YBiIn<sub>2</sub>O<sub>6</sub> in P-3m1 by PBE → electron effective mass 0.47 mₑ
B3NP2 in P3m1, +1.5% uniaxial strain along [11-20] by PBEsol (remark: doubtful) → electron effective mass 0.29 mₑ